Within r²SCAN+rVV10, the reaction B-N + HCl → B-Cl + H-N of one molecule with one B-N bond in trigonally bonded (sp²) a-BN (before reaction, with the molecule by one 1.45 Å bond chosen for a low TS, which joins the attacked B (3 N neighbours) and the leaving N (3 B neighbours, at 112° and 115° to the bond)) (remark: the glass is a bond-switching model) is found to have a QTAIM charge of the attacked B center of 2.26 e, a q$_{Bader}$(leaving N) of -2.24 e, a Bader charge of the molecule-derived Cl of -0.43 e and a Bader charge of the transferred hydrogen of 0.36 e. The reaction B-O + HCl → B-Cl + H-O of one molecule with one B-O bond in borosilicate glass (BSG) with 4 B atoms per 15 Si atoms (Si$_{30}$B$_{8}$O$_{72}$ cell) (encounter complex before reaction at one bond taken as typical, 1.36 Å long, attacked B 3-fold coordinated by O, leaving O attached to 1 B and 1 Si at 149° from the bond) was studied in r²SCAN+rVV10 (remark: the glass is a bond-switching model), where its QTAIM charge of the attacked B center equals 2.44 e, its q$_{Bader}$(leaving O) equals -1.64 e, its Bader charge of the molecule-derived Cl equals -0.35 e and its Bader charge of the transferred hydrogen equals 0.35 e.